Calculated properties

CaLi₂S₂ (P3̄m1, #164)
functional: rev-vdW-DF2
hole conductivity effective mass (directional harmonic mean): 0.635 mₑ
Hill shear modulus: 36.91 GPa
Young's modulus (Voigt–Reuss–Hill average): 88.72 GPa
C11: 96.18 GPa
C12: 24.29 GPa

Y₄Ru₃Pd (P4/mmm, #123)
functional: HSE06
N(E) within ~0.2 eV of EF: 0.460 states/eV per atom
Hill shear modulus: 51.24 GPa
Young's modulus (Voigt–Reuss–Hill average): 133.7 GPa
C11: 180.1 GPa
C12: 95.00 GPa
C13: 67.33 GPa

SrVZnF6 (P312)
functional: GGA-PBEsol
cell volume per atom: 14 Å³/atom

CaIn₂Sn₂ (P3̄m1, #164), in the CaIn₂Ge₂ lattice
functional: r²SCAN
(ρλ)_c: 88.21 10⁻¹⁶ Ω m²

TiNbP₂ (R3m, #160), in the ScNbP₂ lattice
functional: GGA-PBEsol
ρab (phonon-limited, 300 K): 52.18 μΩ-cm
c-axis ρe-ph at 300 K: 42.04 μΩ-cm
electron-phonon coupling strength λ: 0.569
electronic MFP λe (T = 300 K): 2.984 nm

Hf3Cu2Zn (P4/mmm)
functional: r²SCAN
remark: doubtful
cell volume per atom: 17 Å³/atom

CsNa2P (Pmmn)
functional: GGA-PBEsol
calculated lowest direct bandgap: 0.445 eV

Cd₄MnSe₂Te₃ (Imm2, #44)
functional: r2SCAN+rVV10
remark: not the ground state
maximum atom-resolved spin moment: 4.552 μ_B

CdAl₂SeTe₃ (P1, #1), under uniaxial strain of +3% in the [010] direction
functional: GGA-PBEsol
calculated bandgap: 1.6 eV

Mg2ZnSe2Te (I-4m2)
functional: r²SCAN
hole conductivity effective mass (directional harmonic mean): 0.704 mₑ

Pt₂Ag₅ (C2/m, #12)
functional: GGA-PBEsol
min. optical phonon freq. at Γ (imag. as negative): 86.21 1/cm

Zn₂GaNO₂ (Cmc2₁, #36)
functional: HSE06
calculated bandgap: 2.6 eV

Cs₂AgScCl₆ (Fm3̄m, #225)
functional: GGA-PBEsol
remark: without LO-TO splitting
highest-frequency Γ mode without LO–TO splitting: 297 1/cm

ordered GaP₀.₂₅As₀.₇₅ (P3m1, #156)
functional: GGA-PBEsol
cell volume per atom: 22 Å³/atom

TaPt2SSe5 (P3m1)
functional: HSE12+SOC
calculated bandgap: 0.0 eV

BClBrI (P2₁/m, #11), 3 GPa
functional: PET-OMat-S+D3(BJ) (machine-learned potential)
cell volume per atom: 26 Å³/atom